DFT results

r²SCAN+rVV10 gives the reaction C5H13O2Si* + H2O → C5H14O3Si + H* at a full inhibitor layer of trimethoxy(propyl)silane (bound by Si(nPr)(OMe)3 → SiC5H13O2* + CH3O*; 1.7 per nm²) on TiN(100) (clean surface) (1.78 nm² surface unit cell) (remark: this method missed its lab check on layers' densities and losses; its electronic state is in doubt; other bonds change too) an adsorbed-product state energy with respect to the isolated reactants of -0.02 eV and a desorption energy of the gaseous by-product of 1.36 eV.
r²SCAN+rVV10 gives the reaction Mo(cht)(CO)2* + H2 → Mo(cht)(CO)(H2)* + CO on β-Si3N4(0001) with 6.0 OH and 6.0 NH per nm², carrying the product of Mo(cht)(CO)3 → Mo(cht)(CO)2* + CO (1.50 nm² surface unit cell) (remark: not checked against measurements; a lower path may exist; the precursor's own reaction is doubtful; the slab has a lower form) an activation energy from the adsorbed state of 1.57 eV and an energy of the transition state with respect to the separated reactants of 1.50 eV.
ωB97M-V//r²SCAN+rVV10 gives the reaction Mo(MeCp)(CO)2(NO) → Mo(MeCp)(CO)(NO)* + CO (Mo(MeCp)(CO)2(NO) = dicarbonyl(methylcyclopentadienyl)(nitrosyl)molybdenum) at a full inhibitor layer of acetic acid (bound by AcOH + OH* → C2H3O2* + H2O; 3.4 per nm²), less one molecule per cell, on a-SiO<sub>2</sub> (4.1 OH/nm²) (1.45 nm² surface unit cell) (remark: not checked against measurements; one patch of a glass that a learned potential made; the slab has a lower form) an adsorbed-product state energy with respect to the isolated reactants of 0.50 eV and an overall reaction energy, separated reactants to separated products of 0.60 eV.
transition-state theory on rev-vdW-DF2//r²SCAN+rVV10 predicts that the reaction [C6H7N]* + Ru(tmm)(CO)3 → [C6H7N]Ru(tmm)(CO)2* + CO (Ru(tmm)(CO)3 = tricarbonyl(trimethylenemethane)ruthenium) at a full inhibitor layer of aniline (bound by aniline → aniline*; 1.8 per nm²) on bare Pt(111) (1.67 nm² cell, gas at 10 Pa) (remark: not checked against measurements; a spectator ligand has slipped on or left its metal; an unconfirmed saddle; the product can fall back, so it assumes a further step that takes 1 s; the separated products may be too high; with estimated vibrations) has a log10(r<sub>net</sub> / s⁻¹) per site at 150 °C, competing reactions neglected of -2.2, a log10(r<sub>net</sub> / s⁻¹) per site at 250 °C, competing reactions neglected of -2.2 and a log10(r<sub>net</sub> / s⁻¹) per site at 350 °C, competing reactions neglected of -3.1.
transition-state theory on rev-vdW-DF2//r²SCAN+rVV10 predicts that the reaction MoO2Cl2 → MoO2Cl* + Cl* at a full inhibitor layer of 3-hexyne (bound by hexyne + H* → C6H11*; 2.5 per nm²), less one molecule per cell, on a-HfO<sub>2</sub> (6.7 OH/nm²) (1.19 nm² slab cell, gas phase at 10 Pa) (remark: not checked against measurements; from a constrained structure, not a true saddle; in the adsorbed product the ligand only bridges to the surface; no saddle was found; one patch of a glass that a learned potential made; the product can fall back, so it assumes a further step that takes 1 s; with estimated vibrations) has a log10(r<sub>net</sub> / s⁻¹) per site at 250 °C, competing reactions neglected of -1.6, a log10(r<sub>net</sub> / s⁻¹) per site at 400 °C, competing reactions neglected of -4.3 and a log10(r<sub>net</sub> / s⁻¹) per site at 550 °C, competing reactions neglected of -6.0.
optB88-vdW//r²SCAN+rVV10 predicts that the reaction Mo(cht)(CO)3 → MoC10H8O3* (in which its C bonds to the surface's N; Mo(cht)(CO)3 = tricarbonyl(cycloheptatriene)molybdenum) on pristine cubic TaN(100), distorted (1.54 nm² surface unit cell) (remark: r2SCAN+rVV10 missed its lab check on barriers; a structure isn't fully relaxed; its electronic state is in doubt; the ideal slab's distortion is peculiar to this cell) has an energy of the transition state with respect to the separated reactants of -1.66 eV.
transition-state theory on rev-vdW-DF2//r²SCAN+rVV10 predicts that the reaction [C4H9S]* + Hf(MeCp)2Me2 → Me* + [C4H9S]Hf(MeCp)2Me (Hf(MeCp)2Me2 = dimethylbis(methylcyclopentadienyl)hafnium) at a full inhibitor layer of butanethiol (bound by BuSH → C4H9S* + ½ H2; 6.1 per nm²) on clean (110) facet of W (1.48 nm² slab cell, gas phase at 10 Pa) (remark: not checked against measurements; a structure isn't fully relaxed; an inhibitor lifts off the surface, over an unknown barrier; from a constrained structure, not a true saddle; the final products' energy is unknown; with estimated vibrations) has a log10(r<sub>net</sub> / s⁻¹) per site at 150 °C, competing reactions neglected of -56.5, a log10(r<sub>net</sub> / s⁻¹) per site at 250 °C, competing reactions neglected of -46.4 and a log10(r<sub>net</sub> / s⁻¹) per site at 350 °C, competing reactions neglected of -39.4.
transition-state theory on r²SCAN+rVV10 gives the reaction CoCp(CO)2 → C7H4CoO2* + H* (by C-H scission; CoCp(CO)2 = dicarbonyl(cyclopentadienyl)cobalt) on clean (110) facet of Mo (1.12 nm² slab cell, gas phase at 10 Pa) (remark: this method missed its lab check on sticking probabilities; a structure isn't fully relaxed; assumes that the H is carried off; the adsorbed molecule has a nearly broken bond; with estimated vibrations) a log10(r<sub>net</sub> / s⁻¹) per site at 150 °C, competing reactions neglected of 4.2, a log10(r<sub>net</sub> / s⁻¹) per site at 250 °C, competing reactions neglected of 4.2, a log10(r<sub>net</sub> / s⁻¹) per site at 350 °C, competing reactions neglected of 4.2 and a log10(r<sub>net</sub> / s⁻¹) per site at 450 °C, competing reactions neglected of 4.2.
transition-state theory on optB88-vdW//r²SCAN+rVV10 gives the reaction Co(CO)3(NO) → Co(CO)2(NO)* + CO* at a full inhibitor layer of aniline (bound by aniline → C6H6N* + ½ H2; 5.4 per nm²) on bare Cu(111) (1.48 nm² cell, gas at 10 Pa) (remark: not checked against measurements; a surface atom is drawn up, over an unknown barrier; an unconfirmed saddle; the product can fall back, so it assumes a further step that takes 1 s; with estimated vibrations) a log10(r<sub>net</sub> / s⁻¹) per site at 150 °C, competing reactions neglected of -33.8, a log10(r<sub>net</sub> / s⁻¹) per site at 250 °C, competing reactions neglected of -29.8 and a log10(r<sub>net</sub> / s⁻¹) per site at 350 °C, competing reactions neglected of -27.1.
transition-state theory on optB88-vdW//r²SCAN+rVV10 gives the reaction O-H* + Hf(NMe2)4 → O-Hf(NMe2)3* + HNMe2 (Hf(NMe2)4 = tetrakis(dimethylamido)hafnium) at a full inhibitor layer of bis(dimethylamino)dimethylsilane (bound by SiMe2(NMe2)2 + H* → SiC4H12N* + C2H7N; 1.9 per nm²) on non-crystalline RuO<sub>2</sub> skin on Ru(0001) carrying 3.8 OH groups per nm² (native oxide of ruthenium, modelled) (1.57 nm² slab cell, gas phase at 10 Pa) (remark: not checked against measurements; from a constrained structure, not a true saddle; its electronic state is in doubt; one patch of a glass that a learned potential made; the top may be a constrained point on the way into the layer; with estimated vibrations) a log10(r<sub>net</sub> / s⁻¹) per site at 150 °C, competing reactions neglected of -4.0, a log10(r<sub>net</sub> / s⁻¹) per site at 250 °C, competing reactions neglected of -4.2 and a log10(r<sub>net</sub> / s⁻¹) per site at 350 °C, competing reactions neglected of -4.4.
rev-vdW-DF2//r²SCAN+rVV10 gives the reaction [C6H5N]H* + CoCp(CO)2 → [C6H5N]Co(CO)2* + CpH (CoCp(CO)2 = dicarbonyl(cyclopentadienyl)cobalt) at a full inhibitor layer of aniline (bound by aniline → C6H6N* + ½ H2; 2.0 per nm²), less one molecule per cell, on bare Co(0001) (1.47 nm² cell) (remark: not checked against measurements; a structure isn't fully relaxed; other bonds change too) an overall reaction energy, separated reactants to separated products of -0.79 eV.
transition-state theory on rev-vdW-DF2//r²SCAN+rVV10 predicts that the reaction O-H* + Ru(tmm)(CO)3 → O-Ru(CO)3(tmm·H)* (Ru(tmm)(CO)3 = tricarbonyl(trimethylenemethane)ruthenium) at a full inhibitor layer of bis(dimethylamino)dimethylsilane (bound by SiMe2(NMe2)2 + H* → SiC4H12N* + C2H7N; 2.0 per nm²), less one molecule per cell, on amorphous MoO<sub>3</sub> with an OH density of 4.1 nm⁻², as a model of native Mo oxide (1.46 nm² slab cell, gas phase at 10 Pa) (remark: not checked against measurements; an unconfirmed saddle; one patch of a glass that a learned potential made; with estimated vibrations) has an Arrhenius activation energy of the reaction from the adsorbed state at 250 °C of 1.29 eV, a log10 of the first-order rate constant for reaction of the adsorbed species, in s⁻¹, at 250 °C of -0.2, a common logarithm of the rate coefficient for the reverse process (per second) at 250 °C of -3.6 and a log10 of the reactive uptake coefficient at 250 °C of -11.4.
transition-state theory on optB88-vdW//r²SCAN+rVV10 predicts that the reaction Si(OH)(OtBu)3 → C12H27O4Si* + H* (by O-H scission; Si(OH)(OtBu)3 = tris(tert-butoxy)(hydroxy)silane) at a full inhibitor layer of butanethiol (bound by BuSH → C4H9S* + ½ H2; 5.7 per nm²) on clean (0001) facet of Ru (1.57 nm² slab cell, gas phase at 10 Pa) (remark: not checked against measurements; a surface atom is drawn up, over an unknown barrier; from a constrained structure, not a true saddle; with estimated vibrations) has an Arrhenius activation energy of the reaction from the adsorbed state at 250 °C of 6.89 eV, a log10 of the first-order rate constant for reaction of the adsorbed species, in s⁻¹, at 250 °C of -52.8 and a log10 of the reactive uptake coefficient at 250 °C of -64.2.
rev-vdW-DF2//r²SCAN+rVV10 predicts that the reaction Ge-H* + HfCp(NMe2)3 → Ge-Hf(C5H5)(NMe2)2* + HNMe2 (HfCp(NMe2)3 = (cyclopentadienyl)tris(dimethylamido)hafnium) on H-covered Si<sub>0.5</sub>Ge<sub>0.5</sub>(100)-(2×1) in which both atoms of every dimer carry one H each (1.22 nm² surface unit cell) (remark: not checked against measurements; one random arrangement of the alloy) has an adsorbed-product state energy with respect to the isolated reactants of -0.87 eV, an overall reaction energy, separated reactants to separated products of -0.46 eV and a desorption energy of the gaseous by-product of 0.41 eV.
transition-state theory on ωB97M-V//r²SCAN+rVV10 predicts that the reaction Ru(acac)(CO)2* + H2 → RuH(CO)2* + Hacac on amorphous Ta2O5 with 4.7 OH per nm², carrying the product of O-H* + Ru(acac)2(CO)2 → O-Ru(acac)(CO)2* + Hacac (1.27 nm² slab cell, gas phase at 10 Pa) (remark: not checked against measurements; a lower path may exist; one patch of a glass that a learned potential made; the precursor's own reaction is doubtful; the reference surface relaxed to a lower form; the slab has a lower form) has an Arrhenius activation energy of the reaction from the adsorbed state at 250 °C of 1.66 eV, a log10 of the first-order rate constant for reaction of the adsorbed species, in s⁻¹, at 250 °C of -5.4, a common logarithm of the rate coefficient for the reverse process (per second) at 250 °C of 0.7 and a log10 of the reactive uptake coefficient at 250 °C of -17.7.
transition-state theory on r²SCAN+rVV10 predicts that the reaction MoF6 → MoF5* + F* on La<sub>2</sub>O<sub>3</sub>(0001) (hexagonal, hydroxylated, 10.0 OH/nm²) (1.20 nm² slab cell, gas phase at 10 Pa) (remark: this method missed its lab check on sticking probabilities; includes a surface proton's move; other bonds change too; the slab has a lower form; the surface has many forms, and lower ones may exist) has an Arrhenius activation energy of the reaction from the adsorbed state at 250 °C of 0.85 eV, a base-10 logarithm of the Arrhenius A factor for reaction from the adsorbed precursor state in s⁻¹ at 250 °C of 14.5, a log10 of the first-order rate constant for reaction of the adsorbed species, in s⁻¹, at 250 °C of 6.4 and a log10 of the gross forward rate per site in s⁻¹ at 250 °C, not corrected for the reverse reaction of 4.2.
transition-state theory on rev-vdW-DF2//r²SCAN+rVV10 gives the reaction Ru(tmm)(CO)3 → Ru(tmm)(CO)2* + CO (Ru(tmm)(CO)3 = tricarbonyl(trimethylenemethane)ruthenium) at a full inhibitor layer of aniline (bound by aniline + OH* → C6H6N* + H2O; 4.3 per nm²), less one molecule per cell, on amorphous InGaZnO4 with 6.9 OH per nm² (1.16 nm² cell, gas at 10 Pa) (remark: not checked against measurements; a higher saddle may lie on the way; one patch of a glass that a learned potential made; the slab has a lower form; with estimated vibrations) a log10(r<sub>net</sub> / s⁻¹) per site at 150 °C, competing reactions neglected of -30.9, a log10(r<sub>net</sub> / s⁻¹) per site at 250 °C, competing reactions neglected of -25.1 and a log10(r<sub>net</sub> / s⁻¹) per site at 350 °C, competing reactions neglected of -21.2.
rev-vdW-DF2//r²SCAN+rVV10 gives the reaction O-H* + Mo(cht)(CO)3 → O-Mo(CO)3(cht·H)* (Mo(cht)(CO)3 = tricarbonyl(cycloheptatriene)molybdenum) on wurtzite CoO(0001) with 5.7 bridging OH per nm² (a model of cobalt's native oxide) (1.40 nm² cell) (remark: not checked against measurements; this method nearly closes the oxide's gap) an adsorbed-product state energy with respect to the isolated reactants of -0.43 eV.
transition-state theory on optB88-vdW//r²SCAN+rVV10 gives bis(ethylcyclopentadienyl)ruthenium adsorbed on a full inhibitor layer of butanethiol (bound by BuSH → C4H9S* + ½ H2; 7.0 per nm²), less one molecule per cell, on clean (111) facet of Rh (0.99 nm² slab cell, gas phase at 10 Pa) (remark: not checked against measurements; its electronic state is in doubt; r2SCAN+rVV10's magnetism here may be an artefact; the reference layer relaxed to a lower form; with estimated vibrations) a log10 of the equilibrium fractional coverage by the intact molecule at 250 °C, ignoring reactions of -6.3.
transition-state theory on r²SCAN+rVV10 gives the reaction Si-H* + MoO2Cl2 → Si-MoO2Cl* + HCl on Si(110), with one H on each top Si atom (1.25 nm² cell, gas at 10 Pa) (remark: this method missed its lab check on sticking probabilities; a higher saddle may lie on the way; a spin crossing wasn't calculated; an unconfirmed saddle; from a constrained structure, not a true saddle) a base-10 logarithm of the Arrhenius A factor for reaction from the adsorbed precursor state in s⁻¹ at 250 °C of 12.4 and a log10 of the first-order rate constant for reaction of the adsorbed species, in s⁻¹, at 250 °C of -3.5.
transition-state theory on ωB97M-V//r²SCAN+rVV10 predicts that the reaction Ru(PhEt)(Et-chd) → Ru(PhEt)* + Et-chd (Ru(PhEt)(Et-chd) = (1-ethyl-1,4-cyclohexadiene)(ethylbenzene)ruthenium) on amorphous Al2O3 with 7.2 F per nm² (1.11 nm² cell, gas at 10 Pa) (remark: r2SCAN+rVV10 missed its lab check on sticking probabilities; a higher saddle may lie on the way; a lower path may exist; crowded by its periodic images; one patch of a glass that a learned potential made; the saddle may be that of another motion; the slab has a lower form) has a log10(r<sub>net</sub> / s⁻¹) per site at 150 °C, competing reactions neglected of -10.3, a log10(r<sub>net</sub> / s⁻¹) per site at 250 °C, competing reactions neglected of -6.6, a log10(r<sub>net</sub> / s⁻¹) per site at 350 °C, competing reactions neglected of -5.4 and a log10(r<sub>net</sub> / s⁻¹) per site at 450 °C, competing reactions neglected of -4.6.